First-principles data

Compound, Symmetry, System, Functional, Remark, Result
"amorphous MoO3 surface bearing 4.1 OH groups per square nanometer, a model of the native oxide on Mo metal", -, "reaction O-H* + MoO2(acac)2 → O-MoO2(acac)* + Hacac (MoO2(acac)2 = bis(acetylacetonato)dioxomolybdenum), 1.46 nm² supercell", optB88-vdW//r²SCAN+rVV10, not checked against measurements; one patch of a glass that a learned potential made, "reaction energy before product desorption, relative to the separated reactants -1.32 eV"
bixbyite In2O3, Ia-3, "Al on In's site, charge +1, spin 1/2, on the In site with 6 O at a mean 2.19 Å, about C2 symmetry, nucleus: In with 6 O at 2.13 to 2.25 Å, 4.21 Å from the atom with the most spin, mean of 2 alike", DD-PBE0 on HSE06 geometries, the isotropic part lacks core polarization, isotropic hyperfine coupling constant a_iso for ¹¹⁵In -8.34 MHz; b(¹¹⁵In) (A∥ = a + 2b) 0.27 MHz
amorphous HfO2 with 6.7 OH per nm², -, "reaction HfCl4 → HfCl3* + Cl* at a full inhibitor layer of butylphosphonic acid (bound by BuPO3H2 + OH* → PC4H10O3* + H2O; 3.3 per nm²), 1.19 nm² cell, gas at 10 Pa", transition-state theory on r²SCAN+rVV10, "not checked against measurements; a lower path may exist; from a constrained structure, not a true saddle; one patch of a glass that a learned potential made; the top may be a constrained point on the way into the layer; with estimated vibrations", "lg(A/s⁻¹) for the forward reaction of the adsorbed reactant, T = 250 °C 13.0; log k (base 10, k in s⁻¹) for the surface reaction from the adsorbed state at 250 °C 2.7"
c-[C(CH2CH3)(O)CHCHCHCH]* → CH3CH2C(O)CHCHCHCH* on Ni(111), -, -, rev-vdW-DF2, not checked against measurements, ΔE_r (each adsorbed species calculated separately) -0.26 eV
InGaZnO4 (amorphous), -, "O atom (bonded to 1 In, 1 Ga and 2 Zn; 3.22 Å from the defect) at an O vacancy holding one H (charge +1; as H on metal; the missing O was bonded to 1 In, 1 Ga and 1 Zn; nearest metals Ga at 1.7 Å, Zn at 2.1 Å, In at 2.3 Å, Zn at 2.8 Å and Zn at 3.0 Å)", LAK on r²SCAN geometries, such values missed their lab check; a learned potential made the glass, C_Q (e²qQ/h) of ¹⁷O 1.74 MHz
"initially bare Pt(111), after adsorbing 7.5 O per nm²", -, "reaction H2O(g) → O(surface) + H2(g), 0.80 nm² cell", r²SCAN+rVV10, "this method missed its lab check; a rebuilt layer, which a real surface needn't reach; r2SCAN+rVV10's magnetism here may be an artefact", mean reaction energy between zero coverage and this coverage 1.39 eV
LuPdAl, P-62m, -, r²SCAN + SOC + Boltzmann transport, the same calculation in r2SCAN missed its lab check; the phonons aren't converged; the lattice has imaginary phonons at 295 K in one or more functionals, "ρ_a(673 K), phonon-limited 93.6 μΩ cm; c-axis phonon-limited resistivity at 673 K 43.7 μΩ cm; average electrical resistivity over crystal directions at 673 K, phonon scattering only 67.8 μΩ cm"
"loss of one H atom from adsorbed CHNH2 to the Al/Ni-terminated NiAl(110) surface, leaving CHNH* and H*", -, -, harmonic transition-state theory on optB88-vdW//rev-vdW-DF2, the same calculation in rev-vdW-DF2 missed its lab check on barriers, "base-10 logarithm of the forward reaction rate constant in s⁻¹ at 200 °C 4.3; base-10 logarithm of the forward reaction rate constant in s⁻¹ at 300 °C 5.9; base-10 logarithm of the forward reaction rate constant in s⁻¹ at 400 °C 7.0; log₁₀(k_−1/s⁻¹), reverse step, per site with θ = 1 for each reacting adsorbate, T = 300 °C 2.8"
N on O's site in amorphous Ga-Zn oxide (Ga:Zn = 1:2), -, "charge -1, as a nitride ion, with N bonded to Zn at 1.87 Å, Zn at 1.87 Å, Zn at 1.88 Å, Zn at 1.94 Å", DFT (r2SCAN), a learned potential made the glass, "highest defect-mode frequency in the harmonic, fixed-host approximation 752 1/cm; atoms-in-molecules (AIM) charge on that nitrogen atom -1.51 e"
p-OSG (SiCOH) with 2 CH3 per 3 Si (cell composition Si27C18O45H54), -, "reaction Si-O + H2O → Si-OH + H-O of one molecule with one Si-O bond, initial structure without the molecule, one site selected for a low TS, d(Si–O) = 1.61 Å, ∠Si–O–Si = 148°, neighbors: 4 O (attacked Si), 2 Si (leaving O)", r²SCAN+rVV10, the glass is a bond-switching model, Bader charge on Si at the site of attack 3.27 e; Bader charge on the leaving O atom -1.64 e
gaseous Ir(MeCp)(C2H4), -, name: (ethylene)(methylcyclopentadienyl)iridium, ωB97M-V without VV10//ωB97X-D3(BJ), not checked against measurements, isotropic static electronic polarizability 18.7 Å3
bare (0001) surface of α-Al2O3, -, "C atom (bonded to H, 2 C and Ru; one of 8 alike) of intact adsorbed Ru(EtCp)2, θ = 0.73 nm⁻²", PBEsol ΔSCF on r²SCAN+rVV10 geometries, not checked against measurements, "core-level C 1s binding-energy shift (relative to C bonded to H, 2 C and Ru in gaseous Ru(EtCp)2, 1.43, 1.43 and 2.18 Å from its heavy neighbours) 0.23 eV"
"silicon-terminated (10-11) surface of C40 TaSi2, flat and clean", -, "slab cut with (Si) as the second layer, 0.67 Å beneath the top one, primitive surface mesh", r²SCAN + Boltzmann transport, this method missed its lab check on pure metals; a lower electronic state was found but not used, "complement of the specularity parameter, 1 - p (0 for specular scattering) 0.519; current-direction-averaged slope of film resistivity versus inverse thickness per surface, thick-film limit 20.70 μΩ cm nm; resistivity increase due to surface scattering times film thickness, per surface, for thick films carrying current along [1-210] 14.51 μΩ cm nm; resistivity increase due to surface scattering times film thickness, per surface, for thick films carrying current along [10-1-2] 26.84 μΩ cm nm; fraction of drift momentum lost in electron scattering, 1 - p, before relaxation (0 if specular) 0.546; thickness-normalized surface resistivity contribution, Δρ·t per surface, thick film, hypothetical perfectly diffuse surface 39.87 μΩ cm nm"
clean (001) surface of silicon with 2×1 periodicity, -, "reaction BH3(g) → BH2* + H* (dissociative adsorption) at neighbouring atoms of two dimers in one row (bare Si and bare Si), 2.36 nm² surface cell", HSE06-D3(BJ)//r²SCAN+rVV10, r2SCAN+rVV10 missed its lab check on barriers; a higher saddle may lie on the way; the path was followed in a higher electronic state; the saddle covers only a later part of the step, activation energy from the adsorbed state 0.81 eV; transition-state energy relative to the separated reactants -1.32 eV; activation energy of the reverse reaction 0.63 eV
NO* on Ru/Si-terminated RuSi(110) (CsCl-type), -, surface cell area 0.97 nm², RPBE//rev-vdW-DF2, not checked against measurements; at best metastable in rev-vdW-DF2; lies above a mixture of thinner and denser layers in rev-vdW-DF2, "average binding energy per adsorbate at 13.4 per nm², with negative meaning bound -0.13 eV; average binding energy per adsorbate at 14.4 per nm², with negative meaning bound -0.11 eV"
subsurface interstitial O under the Si-terminated tetragonal MoSi2(112) surface, -, "the most weakly bound atom of an adsorbed layer of 4.8 O atoms/nm² (4 per cell), with the others left on the surface, most stable site up to 2.15 Å deep", r²SCAN+rVV10 on rescaled rev-vdW-DF2 geometries, the same calculation in rev-vdW-DF2 missed its lab check on pure metals, energy relative to the adsorbed state O* 2.44 eV
Cu segregating to the (21-31) twin boundary of hexagonal close-packed Ru, -, areal solute density 1/0.93 nm⁻², DFT (r2SCAN), not checked against measurements; the host has moments that may be an artifact, "solute segregation energy at the as-cleaved fracture surface, no redistribution to more stable sites, relative to a substitutional site in bulk Ru (negative means attraction to the surface) -1.46 eV"
cubic Sc2O3, -, "V_O center, most stable geometry for each charge state", DFT (r2SCAN), the supercell may bias an open shell's anisotropy; not checked against measurements, "min eig(P_ij), elastic dipole tensor, q = +1, E_F − E_VBM = 0 (positive for expansion) -0.7 eV; middle eigenvalue of the elastic dipole tensor, charge state +1, E_F at the valence band maximum (positive for lattice expansion) 0.9 eV; largest eigenvalue of the defect force-dipole tensor at charge +1, with the Fermi level at the valence band edge (positive when the defect expands the lattice) 2.3 eV"
zinc-blende SiGe, F-43m, "C_Si-V_Si pair, an ordered alloy, charge -1, spin 1/2, about Cs symmetry, nucleus: Si with 4 Ge at 2.40 to 2.45 Å, 4.33 Å from the atom with the most spin, mean of 2 alike", hybrid DFT (HSE06), the ground state is unsure; may be spin-contaminated; the isotropic part lacks core polarization, Si-29 contact hyperfine constant -28.7 MHz; ²⁹Si anisotropic hyperfine parameter b (with A∥ = a + 2b) -4.71 MHz
Si(001)/SiO2/HfO2 stack, -, "O vacancy (charge 0; 2.2 Å into the amorphous SiO2 from the Si/SiO2 interface at the channel's upper face; nearest its centre are Si at 1.2 Å, Si at 1.4 Å and O at 2.2 Å) in a stack", PBEsol on HSE06 geometries, atoms' shifts narrowly missed their lab check; one small model of the interface, "defect-induced O 1s core-level binding-energy shift without final-state effects, for an individual atom 2.8 Å from the defect centre -0.04 eV; defect-induced initial-state Si 2p binding-energy shift averaged over 2 atoms 3.4 Å from the defect center -0.03 eV; defect-induced Si 2p core-level binding-energy shift without final-state effects, for an individual atom 3.5 Å from the defect centre 0.06 eV; defect-induced O 1s core-level binding-energy shift without final-state effects, for an individual atom 3.7 Å from the defect centre -0.01 eV; defect-induced initial-state O 1s binding-energy shift averaged over 2 atoms 3.8 Å from the defect center -0.03 eV; defect-induced initial-state Si 2p binding-energy shift averaged over 2 atoms 3.8 Å from the defect center 0.07 eV"
"Re-substituted 2H-MoSe2 (P63/mmc, 3.12% of Mo replaced, N_Re = 5.0×10²⁰ cm⁻³)", -, "bulk layered host at its undoped r2SCAN+rVV10 lattice constants, regularly spaced neutral dopants, without spin-orbit effects", LAK on r²SCAN+rVV10 geometries, not checked against measurements, magnetic moment per dopant atom 0.74 μB; on-site magnetic moment of rhenium 0.37 μB; moment carried by the atoms neighbouring rhenium 0.01 μB
amorphous In-Ga-O with In:Ga = 1:2, -, "In atom (neighbours O at 2.12, 2.15, 2.16 and 2.26 Å; H at 1.77 Å; nearest metal Ga at 2.99 Å; 1.77 Å from the defect) at interstitial H (charge -1; as H on metal; nearest metals In at 1.8 Å, Ga at 1.9 Å, Ga at 3.2 Å, In at 3.3 Å and Ga at 3.7 Å)", HSE06 on r²SCAN geometries, "such values missed their lab check, which had only other elements; a learned potential made the glass; usually not the lowest form at this charge", ¹¹⁵In quadrupolar coupling constant C_Q -220 MHz; EFG tensor asymmetry 0.54
gas-phase reaction TaCl4(NHEt) → TaCl4(NH2) + C2H4, -, -, PBE0-D3(BJ), not checked against measurements, one-step enthalpy of the transition state relative to the reactants at 298 K 278.4 kJ/mol; single-step entropy of the transition state relative to the reactants at 298 K and 1 bar 9 J/(mol K)
La-doped wurtzite Al0.83Sc0.17N with La on 12.5% of cation sites, -, "fully relaxed, single Al34Sc8La6N48 SQS", r²SCAN+rVV10, not checked against measurements, a-axis lattice constant 3.295 Å; unit-cell edge c 5.132 Å
gaseous MoHF5, -, name: pentafluorohydridomolybdenum, ωB97M-V without VV10//ωB97X-D3(BJ), not checked against measurements, isotropic static electronic polarizability 7.04 Å3
(10-14) CoCl2 surface, -, "reaction Co* + en(g) → Co(en)* (en = ethylenediamine) at a top Co atom (originally bonded to 5 Cl), 1.49 nm² surface cell", RPBE//r²SCAN+rVV10, not checked against measurements, ligand-uptake reaction energy -0.76 eV
aqueous [NbO(O2)(OH)(H2O)3], -, "distorted pentagonal bipyramidal, singlet, ligand bound by 2 O; ligand, in any protonation state: peroxide", ωB97M-V/SMD//B3LYP-D4 with no outer waters, -, net atomic charge of niobium from intrinsic atomic orbitals 1.73 e; O2 ligand charge (IAO) -1.02 e; IAO atomic charge of the oxido ligand -0.72 e; hydroxide ligand IAO charge -0.51 e; IAO group charge averaged over the water ligands 0.17 e; intrinsic atomic orbital (IAO) charge of the most positive hydrogen 0.443 e
SiHBr2 adsorbed on Si-terminated t-WSi2(112), -, -, rev-vdW-DF2, "some starts fell apart, so it may be short-lived", q_ads (Bader) -0.19 e; adsorption-induced work function change at a coverage of one adsorbate per 1.24 nm² 0.23 eV; top harmonic vibrational frequency of the adsorbed species 2137 1/cm
amorphous In-Ga oxide (In:Ga = 2:1), -, interstitial H (charge +1), DFT (r2SCAN), "not checked against measurements; a learned potential made the glass; without the cell's charged background, about 0.2 eV higher per unit of positive charge; with the core hole its sign may differ; some sites include a lasting rearrangement of the glass", "initial-state O 1s ⟨E_B(with defect) − E_B(without defect)⟩ over the same non-OH O atoms within 4 Å of the defect (average of 8 sites) 0.06 eV; lowest of 8 per-site averages of the initial-state O 1s XPS binding energy shift for non-hydroxyl oxygen within 4 Å of the defect, with respect to the same atoms in its absence -0.04 eV; defect-induced change in the average initial-state 1s binding energy of the same non-hydroxyl oxygen atoms within 4 Å of the defect (maximum across 8 sites) 0.15 eV"
SiO2, P3121, "α-quartz phase, strained along the (10-10) normal, zero transverse strain", DFT (r2SCAN), -, small-strain longitudinal modulus 79.0 GPa
Lu-substituted Al0.67Sc0.33N in the rocksalt structure (Lu cation-site fraction 2.08%), -, "fully relaxed, single Al31Sc16LuN48 SQS", DFT-PBEsol, not checked against measurements, a-axis lattice constant 4.228 Å
one Li atom on free-standing graphene with a six-atom hole (one ring) whose 6 rim atoms each carry one H, -, -, rev-vdW-DF2 on r²SCAN+rVV10 geometries, the same calculation in r2SCAN+rVV10 missed its lab check; a site away from the opening is lower, "depth of the deepest binding site below the free-atom energy (positive if bound) 1.18 eV; most favorable site energy, adatom on the perfect sheet as reference 0.13 eV"